Simulation summary

* a-Si3N4 with 4.3 NH2/nm² and 4.3 NH/nm², HfCl4 adsorbed on a full inhibitor layer of pinacolborane (bound by HBpin + H* → BC6H12O2* + H2; 1.7 per nm²), less one molecule per cell,, 1.16 nm² supercell: r2SCAN+rVV10 (remark: one patch of a glass that a learned potential made; the slab has a lower form) d_min(Cl_molecule–H_surface) 2.19 Å, d_min(Hf_molecule–N_surface) 2.39 Å, elevation of the precursor's Hf above the highest non-hydrogen atom of the undisturbed layer -2.2 Å, total Bader charge of the adsorbed molecule -0.15 e
* amorphous HfO2 with 6.7 OH/nm², MoCl5 adsorbed on a full inhibitor layer of butanethiol (bound by BuSH + OH* → C4H9S* + H2O; 3.3 per nm²), less one molecule per cell,, 1.19 nm² supercell: r2SCAN+rVV10 (remark: one patch of a glass that a learned potential made) d_min(Cl_molecule–H_surface) 2.25 Å, d_min(Mo_molecule–O_surface) 2.08 Å, elevation of the precursor's Mo above the highest non-hydrogen atom of the undisturbed layer -0.1 Å, total Bader charge of the adsorbed molecule -0.19 e